First-principles data

## N3≡Ga• dangling bond near the SiO₂/Al₀.₂₅Ga₀.₇₅N polar-face interfaces, 0.6 Å into the Al0.25Ga0.75N from interface 1, the metal face, (0001), of Al0.25Ga0.75N against SiO2, total charge 0, reaction: among the atoms of Ga• + H2O, a step that breaks Ga-O and O-H and forms Al-O, Ga-H, Ga-O and Ga-O
RPBE results
remark: one path at one site in one model; may include a change elsewhere in the stack; the products have a lower arrangement; not checked against measurements
energy change from the isolated neutral dangling bond and gaseous H₂O to the final state: 0.91 eV